Calculated properties

Formula, Symmetry, Case, Method, Remark, Defect formation energy [eV]
La2PdCu3Ge4, P-4m2, "neutral Cu-on-La antisite, 30-atom cell, from the pure elements", SOGGA, doubtful: it includes the strain energy of another functional's geometry, 4.95
trigonal Au₃Ag₇Sn, P3m1, "neutral Au on the Ag site (Au_Ag) (next to 7 Ag, 2 Au and 2 Sn), 33-atom host supercell, chemical potentials taken from the elemental phases", r2SCAN meta-GGA, -, -0.17
BaGa2O4, Ama2, "neutral Ba vacancy, 42-atom cell, from the pure elements", r2SCAN+rVV10, doubtful: it includes the strain energy of another functional's geometry, 10.39
monoclinic SiSn, C2, "neutral vacancy on the Sn sublattice (V_Sn) (site 3 of 3), 30-atom cell, Sn-rich growth conditions", DFT-LDA, doubtful: it includes the strain energy of another functional's geometry, 2.68